Relaxed structures from a DFT study of these cases:
- a (001) superlattice of perovskite BaTiO3 and BaZrO3; 2 and 2 cation planes in turn, stress-free
- perovskite BaZrO3; stress-free

They can include metastable forms, forms that only their symmetry keeps from distorting, and reference structures, such as a clean host or a free molecule. Many lattices were held, and may come from another functional. Learned potentials proposed many of the starting structures, and made any amorphous part.

A crystal, started in the perovskite structure (Ba2TiZrO6), loosely relaxed in PBEsol with the lattice free:
{"group": "C2", "cell": {"a": 8.242, "b": 8.257, "c": 16.191, "beta": 90.0}, "sites": [["Ba", "4c", 0.2443, 0.2544, 0.7601], ["Ba", "4c", 0.2451, 0.7551, 0.7601], ["Ba", "4c", 0.2497, 0.2593, 0], ["Ba", "4c", 0.25, 0.2498, 0.5], ["O", "2a", 0, 0.4912, 0], ["O", "2a", 0, 0.9918, 0], ["O", "2b", 0, 0.0005, 0.5], ["O", "2b", 0, 0.4967, 0.5], ["O", "4c", 0.0007, 0.7386, 0.1199], ["O", "4c", 0.0026, 0.238, 0.8795], ["O", "4c", 0.0037, 0.9931, 0.7608], ["O", "4c", 0.0049, 0.4953, 0.7608], ["O", "4c", 0.0256, 0.7492, 0.6286], ["O", "4c", 0.026, 0.2492, 0.3694], ["O", "4c", 0.2398, 0.4976, 0.1206], ["O", "4c", 0.2403, 0.001, 0.1203], ["O", "4c", 0.2499, 0.4733, 0.6292], ["O", "4c", 0.2499, 0.0251, 0.63], ["Ti", "4c", 0.0157, 0.5166, 0.1201], ["Ti", "4c", 0.016, 0.0161, 0.1201], ["Zr", "4c", 0.0006, 0.5001, 0.3701], ["Zr", "4c", 0.0009, 0.0001, 0.3701]]}

A crystal, started in the perovskite structure (Ba2TiZrO6), loosely relaxed in PBEsol with the lattice free:
{"group": "P2", "cell": {"a": 4.132, "b": 4.14, "c": 16.148, "beta": 90.0}, "sites": [["Ba", "1a", 0, 0.0204, 0], ["Ba", "1b", 0, 0.0004, 0.5], ["Ba", "2e", 0.011, 0.0106, 0.7593], ["O", "1c", 0.5, 0.4823, 0], ["O", "1d", 0.5, 0.497, 0.5], ["O", "2e", 0.0002, 0.4986, 0.6294], ["O", "2e", 0.0207, 0.4994, 0.1207], ["O", "2e", 0.4905, 0.4877, 0.7609], ["O", "2e", 0.4982, 0.9763, 0.8796], ["O", "2e", 0.4999, 0.9987, 0.3706], ["Ti", "2e", 0.4673, 0.5342, 0.1201], ["Zr", "2e", 0.4984, 0.5006, 0.3701]]}

A crystal, started in the perovskite structure (Ba2TiZrO6), relaxed in PBEsol with the lattice free:
{"group": "Pnc2", "cell": {"a": 16.172, "b": 5.823, "c": 5.855}, "sites": [["Ba", "2a", 0, 0, 0.0174], ["Ba", "2b", 0.5, 0, 0.0001], ["Ba", "4c", 0.2399, 0.0008, 0.0102], ["O", "2a", 0, 0, 0.4854], ["O", "2b", 0.5, 0, 0.4978], ["O", "4c", 0.1201, 0.7381, 0.2402], ["O", "4c", 0.1204, 0.241, 0.7365], ["O", "4c", 0.239, 0.5011, 0.9891], ["O", "4c", 0.37, 0.225, 0.7737], ["O", "4c", 0.3708, 0.725, 0.7242], ["Ti", "4c", 0.1199, 0.5002, 0.0332], ["Zr", "4c", 0.37, 0.5002, 0.0007]]}

A crystal, started in the perovskite structure (Ba2TiZrO6), relaxed in r2SCAN+rVV10 with the lattice free:
{"group": "Pnc2", "cell": {"a": 16.191, "b": 5.855, "c": 5.888}, "sites": [["Ba", "2a", 0, 0, 0.0166], ["Ba", "2b", 0.5, 0, 0.0002], ["Ba", "4c", 0.2407, 0.0002, 0.0095], ["O", "2a", 0, 0, 0.4859], ["O", "2b", 0.5, 0, 0.498], ["O", "4c", 0.1204, 0.738, 0.2381], ["O", "4c", 0.1204, 0.2387, 0.7372], ["O", "4c", 0.2389, 0.5003, 0.9894], ["O", "4c", 0.3704, 0.2429, 0.7562], ["O", "4c", 0.3706, 0.7434, 0.7426], ["Ti", "4c", 0.12, 0.5001, 0.0341], ["Zr", "4c", 0.37, 0.5001, 0.0007]]}

A crystal, started in the perovskite structure (Ba2TiZrO6), relaxed in LDA with the lattice free:
{"group": "Pnc2", "cell": {"a": 16.082, "b": 5.76, "c": 5.785}, "sites": [["Ba", "2a", 0, 0, 0.0155], ["Ba", "2b", 0.5, 0, 0.9997], ["Ba", "4c", 0.2392, 0.0008, 0.009], ["O", "2a", 0, 0, 0.4864], ["O", "2b", 0.5, 0, 0.4981], ["O", "4c", 0.1199, 0.7393, 0.2421], ["O", "4c", 0.1201, 0.2427, 0.738], ["O", "4c", 0.2388, 0.5011, 0.9901], ["O", "4c", 0.3697, 0.2182, 0.7808], ["O", "4c", 0.3706, 0.7183, 0.7176], ["Ti", "4c", 0.1198, 0.5002, 0.0302], ["Zr", "4c", 0.3699, 0.5002, 0.0005]]}
